Within r²SCAN+rVV10, the (103) surface of CuTlTe (No. 129) (remark: perhaps lowered by a distortion) is found to have a surface energy of 0.24 J/m2.
The (20-1) surface of Pb7Sn8MoTe16 (Fmm2) was studied in r²SCAN+rVV10, where its surface energy equals 0.35 J/m2.